Crystal	Symmetry	System	Method	Remark	Result
Rh2Ni3	R-3m	-	PBEsol+DMFT	-	largest paramagnetic-state d-shell local moment at long times 0.293 Bohr magnetons; instantaneous d-shell moment (maximum over sites) 1.284 Bohr magnetons; mass enhancement m*/m 1.757
beryllium telluride	F-43m	beryllium-site palladium, on 1 of 27 sublattice sites	PBEsol+DMFT	-	largest paramagnetic-state d-shell local moment at long times 0.098 Bohr magnetons; instantaneous d-shell moment (maximum over sites) 0.589 Bohr magnetons
Fe3Co2Ni3	P4mm	Mn substituting for Fe (site 1 of 3), 16.7% Mn	PBEsol+DMFT	-	largest paramagnetic-state d-shell local moment at long times 2.053 Bohr magnetons; instantaneous d-shell moment (maximum over sites) 2.492 Bohr magnetons
ScMo2Al4	I4/mmm	-	PBEsol+DMFT	-	largest paramagnetic-state d-shell local moment at long times 0.104 Bohr magnetons; instantaneous d-shell moment (maximum over sites) 1.742 Bohr magnetons; mass enhancement m*/m 1.093
Ni2Mo3O8	P63mc	nickel-site iron (4-fold site), on 1 of 4 sublattice sites	PBEsol+DMFT	doubtful: a label or description may not fit the structure that was computed	largest paramagnetic-state d-shell local moment at long times 4.693 Bohr magnetons; instantaneous d-shell moment (maximum over sites) 4.724 Bohr magnetons
TiMn2Pt	P4/mmm	titanium-site zirconium, on 1 of 8 sublattice sites	PBEsol+DMFT	-	largest paramagnetic-state d-shell local moment at long times 3.101 Bohr magnetons; instantaneous d-shell moment (maximum over sites) 3.374 Bohr magnetons
cubic perovskite BaNbO3	Pm-3m	niobium-site cadmium, on 1 of 8 sublattice sites	PBEsol+DMFT	-	largest paramagnetic-state d-shell local moment at long times 0.248 Bohr magnetons; instantaneous d-shell moment (maximum over sites) 1.452 Bohr magnetons
monoclinic aluminum niobate	C2/m	niobium-site manganese, on 1 of 6 sublattice sites	PBEsol+DMFT	-	largest paramagnetic-state d-shell local moment at long times 2.377 Bohr magnetons; instantaneous d-shell moment (maximum over sites) 2.742 Bohr magnetons
CrIrGa2	Fm-3m	-	PBEsol+DMFT	-	largest paramagnetic-state d-shell local moment at long times 3.056 Bohr magnetons; instantaneous d-shell moment (maximum over sites) 3.379 Bohr magnetons
V3WMn4	Pmmm	-	PBEsol+DMFT	-	largest paramagnetic-state d-shell local moment at long times 0.120 Bohr magnetons; instantaneous d-shell moment (maximum over sites) 1.866 Bohr magnetons
(0001)-oriented Fe4Co3 surface	R-3m	slab thickness = 5.7 Å	PBEsol+DMFT	-	largest paramagnetic-state d-shell local moment at long times 2.801 Bohr magnetons; instantaneous d-shell moment (maximum over sites) 2.926 Bohr magnetons
hexagonal perovskite rubidium cobalt trichloride	-	-	PBEsol+DMFT	-	largest paramagnetic-state d-shell local moment at long times 2.881 Bohr magnetons; instantaneous d-shell moment (maximum over sites) 2.902 Bohr magnetons
h-BTO	-	titanium-site ruthenium (site 1 of 2), on 1 of 6 sublattice sites	PBEsol+DMFT	-	largest paramagnetic-state d-shell local moment at long times 1.633 Bohr magnetons; instantaneous d-shell moment (maximum over sites) 2.029 Bohr magnetons
Cs2Ni3S4	P63/mmc	sulfur-site arsenic (site 1 of 2), on 1 of 16 sublattice sites	PBEsol+DMFT	-	largest paramagnetic-state d-shell local moment at long times 0.256 Bohr magnetons; instantaneous d-shell moment (maximum over sites) 0.998 Bohr magnetons
PbCo2F6	P-31m	-	PBEsol+DMFT	-	largest paramagnetic-state d-shell local moment at long times 2.927 Bohr magnetons; instantaneous d-shell moment (maximum over sites) 2.939 Bohr magnetons
CoAu8	I4/mmm	-	PBEsol+DMFT	not the ground state	largest paramagnetic-state d-shell local moment at long times 1.880 Bohr magnetons; instantaneous d-shell moment (maximum over sites) 1.958 Bohr magnetons
Co5NiB2	Pmn21	boron-site carbon (site 2 of 2), on 1 of 8 sublattice sites	PBEsol+DMFT	-	largest paramagnetic-state d-shell local moment at long times 0.517 Bohr magnetons; instantaneous d-shell moment (maximum over sites) 1.511 Bohr magnetons
CaMg2Pd9	P4/mmm	Zn substituting for Mg, 1 in 4	PBEsol+DMFT	-	largest paramagnetic-state d-shell local moment at long times 0.052 Bohr magnetons; instantaneous d-shell moment (maximum over sites) 0.577 Bohr magnetons
Fe4Zn3	-	(001) slab, slab thickness ca. 10 Å, Miller indices {100} in the underlying cubic lattice, In substitution at the outermost Zn positions	PBEsol+DMFT	-	largest paramagnetic-state d-shell local moment at long times 1.617 Bohr magnetons; instantaneous d-shell moment (maximum over sites) 2.233 Bohr magnetons
FeAs4	C2/m	-	PBEsol+DMFT	-	largest paramagnetic-state d-shell local moment at long times 0.056 Bohr magnetons; instantaneous d-shell moment (maximum over sites) 1.515 Bohr magnetons
AlB2-type zirconium diboride	-	zirconium-site niobium, on 1 of 8 sublattice sites	PBEsol+DMFT	-	largest paramagnetic-state d-shell local moment at long times 0.067 Bohr magnetons; instantaneous d-shell moment (maximum over sites) 1.677 Bohr magnetons
L12 titanium trialuminide	Pm-3m	-	PBEsol+DMFT	-	largest paramagnetic-state d-shell local moment at long times 0.162 Bohr magnetons; instantaneous d-shell moment (maximum over sites) 1.655 Bohr magnetons; mass enhancement m*/m 1.128
TaFe2Ni9	P4/mmm	-	PBEsol+DMFT	-	largest paramagnetic-state d-shell local moment at long times 2.658 Bohr magnetons; instantaneous d-shell moment (maximum over sites) 2.833 Bohr magnetons
MnNi2Al3	P4/mmm	aluminum-site mercury (13-fold site), on 1 of 12 sublattice sites	PBEsol+DMFT	-	largest paramagnetic-state d-shell local moment at long times 2.791 Bohr magnetons; instantaneous d-shell moment (maximum over sites) 3.125 Bohr magnetons
Fe5Al3B2	P4/mbm	boron-site oxygen, with 25% oxygen	PBEsol+DMFT	-	largest paramagnetic-state d-shell local moment at long times 2.149 Bohr magnetons; instantaneous d-shell moment (maximum over sites) 2.526 Bohr magnetons
Ni5GeAs2	Immm	-	PBEsol+DMFT	-	largest paramagnetic-state d-shell local moment at long times 0.070 Bohr magnetons; instantaneous d-shell moment (maximum over sites) 0.999 Bohr magnetons; mass enhancement m*/m 1.307
TiAu2	I4/mmm	gold-site cadmium, on 1 of 18 sublattice sites	PBEsol+DMFT	-	largest paramagnetic-state d-shell local moment at long times 0.485 Bohr magnetons; instantaneous d-shell moment (maximum over sites) 1.712 Bohr magnetons
(111)-oriented Cu3Au-type Mn3Sb surface	-	slab thickness = 4.3 Å	PBEsol+DMFT	-	largest paramagnetic-state d-shell local moment at long times 3.528 Bohr magnetons; instantaneous d-shell moment (maximum over sites) 3.671 Bohr magnetons
Zr4NiC3	P63/mmc	-	PBEsol+DMFT	-	largest paramagnetic-state d-shell local moment at long times 0.050 Bohr magnetons; instantaneous d-shell moment (maximum over sites) 1.014 Bohr magnetons
(010)-oriented Ta3Mo surface	P21/m	slab thickness = 9.2 Å	PBEsol+DMFT	-	largest paramagnetic-state d-shell local moment at long times 0.078 Bohr magnetons; instantaneous d-shell moment (maximum over sites) 1.758 Bohr magnetons; mass enhancement m*/m 1.023
NbTi5O12	C2/m	neutral interstitial hydrogen, supercell of 36 atoms	PBEsol+DMFT	doubtful: the result may have an error that comes from the set-up or the analysis	largest paramagnetic-state d-shell local moment at long times 0.151 Bohr magnetons; instantaneous d-shell moment (maximum over sites) 1.372 Bohr magnetons
(100)-oriented BaCoRhGe2 surface	I-4m2	slab thickness = 6.1 Å	PBEsol+DMFT	-	largest paramagnetic-state d-shell local moment at long times 0.336 Bohr magnetons; instantaneous d-shell moment (maximum over sites) 1.452 Bohr magnetons; mass enhancement m*/m 1.309